First-principles data

Ni on Mo's site beside an adatom of H in free-standing monolayer 2H-MoS2 by rev-vdW-DF2 (remark: a lower bound, as the guest's own compounds aren't counted; not checked against measurements) => formation energy when neutral (Mo-rich, with Ni from fcc Ni and H from H2 gas) 4.02 eV, formation energy when neutral (S-rich, with Ni from fcc Ni and H from H2 gas) 1.35 eV
O interstitial in 4:2:3 (In:Ga:Zn) amorphous In-Ga-Zn oxide by HSE06 (remark: a learned potential made the glass; not checked against measurements; it may sooner change its charge at some sites; a lower hop is often missed; the sites that gave a value needn't be typical) => standard deviation over sites of the lowest single-hop barrier (charge -2, the spare oxide ion moves on) 0.32 eV
interstitial oxygen near the interface between amorphous Al2O3 and the underlying amorphous InGaZn4O7, position 6.7 Å into a-InGaZn4O7 from interface 1, 2 O nearest neighbours at charge +2, 1 Ga + 1 In + 2 Zn nearest neighbours at charge -2 by HSE06 (remark: one site in one model; a metastable level; the glass itself may hold the carrier; this method missed its lab check; includes rebonding) => vertical level above valence band of amorphous InGaZn4O7 (charge -1 to -2) 2.68 eV, relaxation energy after the vertical transition (charge -1 to -2) 1.69 eV, mass-weighted displacement ΔQ between the charge states (-1/-2) 12.3 amu^½ Å
columbium [Im-3m], interstitial H paired with interstitial N, 4.08 Å pair in a 108-site cell, first shells of 4 Nb for H and 6 Nb for N, 1 host atom common to both by RPBE on rescaled r2SCAN geometries (remark: not checked against measurements; the interaction reaches far, so further shells and periodic images may matter) => binding energy (positive if they attract) 0.074 eV
bare Ta(110) surface, ordered monolayer of the phosphonic acid C11H25O4P (R-PO(OH)2 → RPO3H* + ½ H2, R = 11-hydroxyundecyl), packing density 3.72 molecules/nm², 2 per supercell by rev-vdW-DF2 (remark: this kind of calculation missed its lab check; such changes were mostly too negative) => change in work function on coating -2.33 eV
hafnium zirconate [Pc], Ga_Hf-C_O associate, polar orthorhombic phase, Hf and Zr in alternate (001) planes, charge 0, spin 1/2, on the O site with 2 Hf and 1 Zr at a mean 2.11 Å, about C1 symmetry, nucleus: Ga with 3 O at 1.83 to 1.97 Å and 1 C at 1.90 Å, part of the defect, 1.9 Å from the atom with the most spin by DD-PBE0 on HSE06 geometries (remark: this charge is never the stable one; the isotropic part lacks core polarization) => isotropic ⁶⁹Ga hyperfine coupling a -221 MHz, axial ⁶⁹Ga hyperfine coupling b (A∥ = a + 2b) 7.60 MHz
gas-phase dissociation MnCp(CO)(SMe2)⁻ (in loosely held pieces) → MnCp(CO)⁻ + Me2S by ωB97M-V//ωB97X-D3(BJ) (remark: not checked against measurements; a ground state's spin is unsure; spin-contaminated) => dissociation energy at 0 K 0.40 eV
α-Al2O3 [R-3c], Re on Al's site, net spin 1 μB at charge -3 and 0 μB at charge -4 by HSE06 (remark: one charge is never the lowest (negative U); an unsure charge correction) => transition level above valence band (-3/-4) 6.87 eV, transition level below conduction band (-3/-4) 1.24 eV
the reaction SiH2I2* → SiH2I* + I* on Si-terminated C54-TiSi2(111) precovered with 10.3 Cl per nm², 1.36 nm² cell by RPBE//rev-vdW-DF2 (remark: the surface itself rearranges; the layer rearranges into a lower form than its reference; the layer has a lower arrangement that the search missed; the barrier may be too high, as the path starts above the reactants' lowest state; counts from the reactant's rearranged layer; the top may be too high, as its layer is in a higher form than the reactant's; may include a further rebuilding of the surface; no saddle was found on the path; the reactant is unbound in this method, so this means little) => energy of the proposed path's top above the adsorbed reactant 3.09 eV
A-lanthanum sesquioxide, Zn_La center, charge +2, spin 3/2, about C3v symmetry, nucleus: La with 7 O at 2.32 to 2.78 Å, 5.33 Å from the atom with the most spin, mean of 3 alike by HSE06 (remark: a lower, rearranged state exists; the ground state is unsure) => net spin on the atom (in its Voronoi cell) 0.001 electrons
elemental rhodium [Fm-3m], vacancy-mediated K diffusion, replacing rhodium, with a rhodium-site vacancy as its partner by r²SCAN => Bader charge of K (in the lowest state) 0.58 e, magnetic moment of K (in the lowest state) 0 μB, relaxation volume (in the lowest state) 4.6 Å³, shortest K-Rh distance (in the lowest state) 2.61 Å
interstitially incorporated La in amorphous Si4O5N2, net charge +2, Fermi energy at midgap, cell average over ground-state sites by HSE06 on r2SCAN geometries (remark: not checked against measurements; a learned potential made the glass; charge or spin leaves the guest in some cells) => solution energy (against a free La atom) -5.05 eV